Computed values

transition-state theory on HSE06-D3(BJ)//r2SCAN+rVV10 predicts that bis(hexafluoroacetylacetonato)copper adsorbed on NH₂/NH-terminated amorphous Si₃N₄ (4.3 NH₂/nm², 4.3 NH/nm²) (2.33 nm² surface unit cell) (remark: not checked against measurements; a lower, reacted state exists; one patch of a glass that a learned potential made; the slab has a lower form) has a molecular desorption activation energy from the local Arrhenius slope at 250 °C of 1.51 eV, a common logarithm of k_des in s⁻¹ for the molecularly adsorbed species leaving intact at 150 °C of 0.9, a common logarithm of k_des in s⁻¹ for the molecularly adsorbed species leaving intact at 250 °C of 4.3, a common logarithm of k_des in s⁻¹ for the molecularly adsorbed species leaving intact at 350 °C of 6.7 and a common logarithm of k_des in s⁻¹ for the molecularly adsorbed species leaving intact at 450 °C of 8.3.

transition-state theory on rev-vdW-DF2//r2SCAN+rVV10 gives bis(cyclopentadienyl)cobalt adsorbed on a full inhibitor layer of butanethiol (bound by BuSH → C4H9S* + ½ H2; 5.7 per nm²) on bare Ru(0001) (1.57 nm² cell) (remark: not checked against measurements; with estimated vibrations) a molecular desorption activation energy from the local Arrhenius slope at 250 °C of 0.43 eV, a common logarithm of k_des in s⁻¹ for the molecularly adsorbed species leaving intact at 150 °C of 11.3, a common logarithm of k_des in s⁻¹ for the molecularly adsorbed species leaving intact at 250 °C of 12.3 and a common logarithm of k_des in s⁻¹ for the molecularly adsorbed species leaving intact at 350 °C of 13.0.

transition-state theory on rev-vdW-DF2//r2SCAN+rVV10 predicts that bis(ethylcyclopentadienyl)ruthenium adsorbed on a full inhibitor layer of aniline (bound by aniline → C6H6N* + ½ H2; 3.0 per nm²), less one molecule per cell, on Rh(111) (clean surface) (0.99 nm² surface unit cell) (remark: not checked against measurements; its electronic state is in doubt; r2SCAN+rVV10's magnetism here may be an artefact; with estimated vibrations) has a molecular desorption activation energy from the local Arrhenius slope at 250 °C of 0.83 eV, a common logarithm of k_des in s⁻¹ for the molecularly adsorbed species leaving intact at 150 °C of 8.3, a common logarithm of k_des in s⁻¹ for the molecularly adsorbed species leaving intact at 250 °C of 10.3 and a common logarithm of k_des in s⁻¹ for the molecularly adsorbed species leaving intact at 350 °C of 11.5.

transition-state theory on HSE06-D3(BJ)//r2SCAN+rVV10 gives bis(cyclopentadienyl)ruthenium adsorbed on hydroxylated α-cristobalite SiO₂(101) (4.9 single silanols/nm²) (1.63 nm² surface unit cell) (remark: not checked against measurements) a molecular desorption activation energy from the local Arrhenius slope at 250 °C of 0.76 eV, a common logarithm of k_des in s⁻¹ for the molecularly adsorbed species leaving intact at 150 °C of 7.4, a common logarithm of k_des in s⁻¹ for the molecularly adsorbed species leaving intact at 250 °C of 9.2, a common logarithm of k_des in s⁻¹ for the molecularly adsorbed species leaving intact at 350 °C of 10.3 and a common logarithm of k_des in s⁻¹ for the molecularly adsorbed species leaving intact at 450 °C of 11.2.

transition-state theory on optB88-vdW//r2SCAN+rVV10 gives trimethylgallium adsorbed on a full inhibitor layer of aniline (bound by aniline + OH* → C6H6N* + H2O; 4.2 per nm²) on a-HfO₂ with an OH site density of 6.7 sites/nm² (1.19 nm² surface unit cell) (remark: not checked against measurements; one patch of a glass that a learned potential made; with estimated vibrations) a molecular desorption activation energy from the local Arrhenius slope at 250 °C of 0.53 eV, a common logarithm of k_des in s⁻¹ for the molecularly adsorbed species leaving intact at 150 °C of 9.8, a common logarithm of k_des in s⁻¹ for the molecularly adsorbed species leaving intact at 250 °C of 11.0 and a common logarithm of k_des in s⁻¹ for the molecularly adsorbed species leaving intact at 350 °C of 11.8.

transition-state theory on r2SCAN+rVV10 predicts that MoCl5 adsorbed on a full inhibitor layer of benzaldehyde (bound by benzaldehyde → benzaldehyde*; 2.2 per nm²) on bare (100) face of TiN (1.78 nm² surface unit cell) (remark: not checked against measurements; with estimated vibrations) has a molecular desorption activation energy from the local Arrhenius slope at 400 °C of 4.42 eV, a log₁₀ of the Arrhenius prefactor for desorption of the intact molecule, in s⁻¹, at 400 °C of 19.3, a common logarithm of k_des in s⁻¹ for the molecularly adsorbed species leaving intact at 250 °C of -23.3, a common logarithm of k_des in s⁻¹ for the molecularly adsorbed species leaving intact at 400 °C of -13.8 and a common logarithm of k_des in s⁻¹ for the molecularly adsorbed species leaving intact at 550 °C of -7.8.

transition-state theory on optB88-vdW//r2SCAN+rVV10 gives MoO2Cl2 adsorbed on Si(100)-(2×1), with one NH2 and one H on each dimer, and every NH2 on the same side of the row (1.18 nm² cell) (remark: not checked against measurements) a molecular desorption activation energy from the local Arrhenius slope at 250 °C of 1.08 eV, a common logarithm of k_des in s⁻¹ for the molecularly adsorbed species leaving intact at 150 °C of 5.9, a common logarithm of k_des in s⁻¹ for the molecularly adsorbed species leaving intact at 250 °C of 8.4, a common logarithm of k_des in s⁻¹ for the molecularly adsorbed species leaving intact at 350 °C of 10.1 and a common logarithm of k_des in s⁻¹ for the molecularly adsorbed species leaving intact at 450 °C of 11.3.

transition-state theory on rev-vdW-DF2//r2SCAN+rVV10 gives HfCl4 adsorbed on a full inhibitor layer of (tert-butyl)(dimethylamino)dimethylsilane (bound by SiMe2(tBu)(NMe2) → SiC8H20N* + ½ H2; 2.0 per nm²), less one molecule per cell, on W(110) (clean surface) (1.48 nm² surface unit cell) (remark: not checked against measurements; with estimated vibrations) a molecular desorption activation energy from the local Arrhenius slope at 250 °C of 2.94 eV, a common logarithm of k_des in s⁻¹ for the molecularly adsorbed species leaving intact at 150 °C of -16.8, a common logarithm of k_des in s⁻¹ for the molecularly adsorbed species leaving intact at 250 °C of -10.0 and a common logarithm of k_des in s⁻¹ for the molecularly adsorbed species leaving intact at 350 °C of -5.5.

transition-state theory on r2SCAN+rVV10 predicts that (1-ethyl-1,4-cyclohexadiene)(ethylbenzene)ruthenium adsorbed on amorphous MoO₃ with 4.1 OH/nm² (model of the native oxide on Mo) (1.46 nm² surface unit cell) (remark: not checked against measurements; one patch of a glass that a learned potential made) has a molecular desorption activation energy from the local Arrhenius slope at 250 °C of 2.13 eV, a log₁₀ of the Arrhenius prefactor for desorption of the intact molecule, in s⁻¹, at 250 °C of 18.9, a common logarithm of k_des in s⁻¹ for the molecularly adsorbed species leaving intact at 150 °C of -6.5, a common logarithm of k_des in s⁻¹ for the molecularly adsorbed species leaving intact at 250 °C of -1.6, a common logarithm of k_des in s⁻¹ for the molecularly adsorbed species leaving intact at 350 °C of 1.7 and a common logarithm of k_des in s⁻¹ for the molecularly adsorbed species leaving intact at 450 °C of 4.0.

transition-state theory on r2SCAN+rVV10 gives HfCl4 adsorbed on a full inhibitor layer of 1,3-diisopropylimidazol-2-ylidene (bound by IiPr → IiPr*; 1.3 per nm²), less one molecule per cell, on Cu(111) (clean surface) (1.48 nm² surface unit cell) (remark: not checked against measurements; with estimated vibrations) a molecular desorption activation energy from the local Arrhenius slope at 250 °C of 1.52 eV, a log₁₀ of the Arrhenius prefactor for desorption of the intact molecule, in s⁻¹, at 250 °C of 16.8, a common logarithm of k_des in s⁻¹ for the molecularly adsorbed species leaving intact at 150 °C of -1.2, a common logarithm of k_des in s⁻¹ for the molecularly adsorbed species leaving intact at 250 °C of 2.2 and a common logarithm of k_des in s⁻¹ for the molecularly adsorbed species leaving intact at 350 °C of 4.6.

transition-state theory on HSE06-D3(BJ)//r2SCAN+rVV10 predicts that bis(acetylacetonato)dioxomolybdenum adsorbed on a full inhibitor layer of acetylacetone (enol) (bound by Hacac + OH* → C5H7O2* + H2O; 3.6 per nm²), less one molecule per cell, on a-Al₂O₃ with an OH site density of 7.2 sites/nm² (1.11 nm² surface unit cell) (remark: not checked against measurements; crowded by its periodic images; one patch of a glass that a learned potential made; the slab has a lower form; with estimated vibrations) has a molecular desorption activation energy from the local Arrhenius slope at 250 °C of 1.00 eV, a common logarithm of k_des in s⁻¹ for the molecularly adsorbed species leaving intact at 150 °C of 6.6, a common logarithm of k_des in s⁻¹ for the molecularly adsorbed species leaving intact at 250 °C of 8.9 and a common logarithm of k_des in s⁻¹ for the molecularly adsorbed species leaving intact at 350 °C of 10.5.

transition-state theory on rev-vdW-DF2//r2SCAN+rVV10 predicts that bis(ethylcyclopentadienyl)ruthenium adsorbed on a full inhibitor layer of butanethiol (bound by BuSH + OH* → C4H9S* + H2O; 5.8 per nm²), less one molecule per cell, on hydroxylated hexagonal La2O3(0001), with 10.0 OH per nm² (1.20 nm² cell) (remark: not checked against measurements; the slab has a lower form; the surface has many forms, and lower ones may exist; with estimated vibrations) has a molecular desorption activation energy from the local Arrhenius slope at 250 °C of 0.62 eV, a common logarithm of k_des in s⁻¹ for the molecularly adsorbed species leaving intact at 150 °C of 10.9 and a common logarithm of k_des in s⁻¹ for the molecularly adsorbed species leaving intact at 250 °C of 12.3.

transition-state theory on HSE06-D3(BJ)//r2SCAN+rVV10 gives MoCl5 adsorbed on a full inhibitor layer of trimethoxy(propyl)silane (bound by Si(nPr)(OMe)3 + H* → SiC5H13O2* + CH4O; 1.6 per nm²), less one molecule per cell, on a-Ta₂O₅ with an OH site density of 4.7 sites/nm² (1.27 nm² surface unit cell) (remark: not checked against measurements; one patch of a glass that a learned potential made; the slab has a lower form; with estimated vibrations) a molecular desorption activation energy from the local Arrhenius slope at 400 °C of 1.53 eV, a common logarithm of k_des in s⁻¹ for the molecularly adsorbed species leaving intact at 250 °C of 2.9, a common logarithm of k_des in s⁻¹ for the molecularly adsorbed species leaving intact at 400 °C of 6.2 and a common logarithm of k_des in s⁻¹ for the molecularly adsorbed species leaving intact at 550 °C of 8.3.

transition-state theory on ωB97M-V//r2SCAN+rVV10 predicts that tetrakis(tert-butoxo)hafnium adsorbed on a-InGaZnO₄ with an OH site density of 6.9 sites/nm² (2.33 nm² surface unit cell) (remark: not checked against measurements; includes a rearrangement of the surface; one patch of a glass that a learned potential made; the adsorbed molecule has a nearly broken bond; the slab has a lower form) has a molecular desorption activation energy from the local Arrhenius slope at 250 °C of 2.77 eV, a common logarithm of k_des in s⁻¹ for the molecularly adsorbed species leaving intact at 150 °C of -10.4, a common logarithm of k_des in s⁻¹ for the molecularly adsorbed species leaving intact at 250 °C of -4.1, a common logarithm of k_des in s⁻¹ for the molecularly adsorbed species leaving intact at 350 °C of 0.2 and a common logarithm of k_des in s⁻¹ for the molecularly adsorbed species leaving intact at 450 °C of 3.3.

transition-state theory on optB88-vdW//r2SCAN+rVV10 gives MoCl5 adsorbed on a full inhibitor layer of bis(dimethylamino)dimethylsilane (bound by SiMe2(NMe2)2 → SiC4H12N* + C2H6N*; 1.3 per nm²), less one molecule per cell, on bare TaN(100) (cubic, distorted) (1.54 nm² surface unit cell) (remark: not checked against measurements; its electronic state is in doubt; the ideal slab's distortion is peculiar to this cell; with estimated vibrations) a molecular desorption activation energy from the local Arrhenius slope at 400 °C of 7.57 eV, a common logarithm of k_des in s⁻¹ for the molecularly adsorbed species leaving intact at 250 °C of -53.3, a common logarithm of k_des in s⁻¹ for the molecularly adsorbed species leaving intact at 400 °C of -37.1 and a common logarithm of k_des in s⁻¹ for the molecularly adsorbed species leaving intact at 550 °C of -26.8.

transition-state theory on r2SCAN+rVV10 gives HfCl4 adsorbed on dimerized Ge(100)-(2×1) surface saturated with one H atom per dimer atom (1.28 nm² surface unit cell) (remark: not checked against measurements) a molecular desorption activation energy from the local Arrhenius slope at 250 °C of 0.45 eV, a log₁₀ of the Arrhenius prefactor for desorption of the intact molecule, in s⁻¹, at 250 °C of 16.3, a common logarithm of k_des in s⁻¹ for the molecularly adsorbed species leaving intact at 150 °C of 10.9, a common logarithm of k_des in s⁻¹ for the molecularly adsorbed species leaving intact at 250 °C of 11.9, a common logarithm of k_des in s⁻¹ for the molecularly adsorbed species leaving intact at 350 °C of 12.6 and a common logarithm of k_des in s⁻¹ for the molecularly adsorbed species leaving intact at 450 °C of 13.1.

transition-state theory on optB88-vdW//r2SCAN+rVV10 gives MoCl5 adsorbed on a full inhibitor layer of butanal (bound by butanal → C4H7O* + ½ H2; 5.4 per nm²), less one molecule per cell, on bare Pt(111) (1.67 nm² cell) (remark: not checked against measurements; it binds more strongly between the inhibitors; rates may be too high at low temperature; the adsorbed precursor is ionized, so this holds only at about one per cell; the reference layer relaxed to a lower form; with estimated vibrations) a molecular desorption activation energy from the local Arrhenius slope at 400 °C of 0.83 eV, a common logarithm of k_des in s⁻¹ for the molecularly adsorbed species leaving intact at 250 °C of 8.9, a common logarithm of k_des in s⁻¹ for the molecularly adsorbed species leaving intact at 400 °C of 10.7 and a common logarithm of k_des in s⁻¹ for the molecularly adsorbed species leaving intact at 550 °C of 11.8.

transition-state theory on r2SCAN+rVV10 predicts that tris(acetylacetonato)ruthenium adsorbed on clean C54-TiSi₂(001) surface (1.57 nm² surface unit cell) (remark: not checked against measurements; crowded by its periodic images; the adsorbed molecule has a nearly broken bond; the slab has a lower form) has a molecular desorption activation energy from the local Arrhenius slope at 250 °C of 6.62 eV, a log₁₀ of the Arrhenius prefactor for desorption of the intact molecule, in s⁻¹, at 250 °C of 23.2, a common logarithm of k_des in s⁻¹ for the molecularly adsorbed species leaving intact at 150 °C of -55.6, a common logarithm of k_des in s⁻¹ for the molecularly adsorbed species leaving intact at 250 °C of -40.6, a common logarithm of k_des in s⁻¹ for the molecularly adsorbed species leaving intact at 350 °C of -30.3 and a common logarithm of k_des in s⁻¹ for the molecularly adsorbed species leaving intact at 450 °C of -23.0.

transition-state theory on ωB97M-V//r2SCAN+rVV10 predicts that H2 adsorbed on AlN(0001), with NH2 on three in four of the top Al atoms and NH3 on the rest, carrying the product of N-H* + MoO2Br2 → N-MoO2Br* + HBr (1.00 nm² cell) (remark: not checked against measurements; the polar slab has an unscreened field; the precursor's own reaction is doubtful) has a molecular desorption activation energy from the local Arrhenius slope at 250 °C of 0.00 eV, a common logarithm of k_des in s⁻¹ for the molecularly adsorbed species leaving intact at 150 °C of 12.6, a common logarithm of k_des in s⁻¹ for the molecularly adsorbed species leaving intact at 250 °C of 12.6, a common logarithm of k_des in s⁻¹ for the molecularly adsorbed species leaving intact at 350 °C of 12.6 and a common logarithm of k_des in s⁻¹ for the molecularly adsorbed species leaving intact at 450 °C of 12.6.

transition-state theory on rev-vdW-DF2//r2SCAN+rVV10 gives trichloro(cyclopentadienyl)hafnium adsorbed on disordered RuO₂/Ru(0001) with 3.8 OH nm⁻², a stand-in for ruthenium's native oxide (1.57 nm² surface unit cell) (remark: not checked against measurements; a structure isn't fully relaxed; includes a change of the surface's moments; its electronic state is in doubt; one patch of a glass that a learned potential made) a molecular desorption activation energy from the local Arrhenius slope at 250 °C of 1.48 eV, a common logarithm of k_des in s⁻¹ for the molecularly adsorbed species leaving intact at 150 °C of 1.3, a common logarithm of k_des in s⁻¹ for the molecularly adsorbed species leaving intact at 250 °C of 4.7, a common logarithm of k_des in s⁻¹ for the molecularly adsorbed species leaving intact at 350 °C of 7.0 and a common logarithm of k_des in s⁻¹ for the molecularly adsorbed species leaving intact at 450 °C of 8.6.

transition-state theory on r2SCAN+rVV10 gives tris(tert-butoxy)(hydroxy)silane adsorbed on a full inhibitor layer of aniline (bound by aniline → C6H6N* + ½ H2; 2.6 per nm²), less one molecule per cell, on Mo(110) (clean surface) (1.54 nm² surface unit cell) (remark: not checked against measurements; with estimated vibrations) a molecular desorption activation energy from the local Arrhenius slope at 250 °C of 1.34 eV, a log₁₀ of the Arrhenius prefactor for desorption of the intact molecule, in s⁻¹, at 250 °C of 19.7, a common logarithm of k_des in s⁻¹ for the molecularly adsorbed species leaving intact at 150 °C of 3.7, a common logarithm of k_des in s⁻¹ for the molecularly adsorbed species leaving intact at 250 °C of 6.7 and a common logarithm of k_des in s⁻¹ for the molecularly adsorbed species leaving intact at 350 °C of 8.8.

transition-state theory on rev-vdW-DF2//r2SCAN+rVV10 predicts that MoCl5 adsorbed on a full inhibitor layer of butanal (bound by butanal → C4H7O* + ½ H2; 6.1 per nm²), less one molecule per cell, on Co(0001) (clean surface) (1.47 nm² surface unit cell) (remark: not checked against measurements; it binds more strongly between the inhibitors; the adsorbed precursor is ionized, so this holds only at about one per cell; the inhibitors move aside, over an unknown barrier; the reference layer relaxed to a lower form; with estimated vibrations) has a molecular desorption activation energy from the local Arrhenius slope at 400 °C of 0.93 eV, a common logarithm of k_des in s⁻¹ for the molecularly adsorbed species leaving intact at 250 °C of 7.9, a common logarithm of k_des in s⁻¹ for the molecularly adsorbed species leaving intact at 400 °C of 9.9 and a common logarithm of k_des in s⁻¹ for the molecularly adsorbed species leaving intact at 550 °C of 11.1.